Calculated properties

Crystal; Symmetry; Case; Theory; Remark; Surface energy [J/m2]
AgSbSe2 (silver antimony selenide); Pnma; (010)-oriented surface; r²SCAN+rVV10; perhaps lowered by a distortion; 0.4